Calculated properties

ωB97M-V//r2SCAN+rVV10 with a CCSD(T) cluster correction gives the reaction H* + H* → H2(g) (recombinative desorption) at the two atoms of one dimer (Si-H and Si-H) on strained Si(001)-2x1:H (−3.0% in-plane, negative for compression) (2.22 nm² surface cell) (remark: not checked against measurements) an energy of reaction to the separated products of 2.27 eV, a ΔE(ads. products), pre-desorption reaction energy of 2.20 eV and a product desorption energy of 0.07 eV. BEEF-vdW on rev-vdW-DF2 geometries gives an ordered monolayer of the phosphonic acid C12H27O3P (R-PO(OH)2 → RPO3H* + ½ H2, R = dodecyl) on bare TiN(100) surface (3.2 molecules per square nanometre, with 2 in the computational cell) (remark: this kind of calculation missed its lab check; such changes were mostly too negative) a work function shift ΔΦ on coating of 0.44 eV.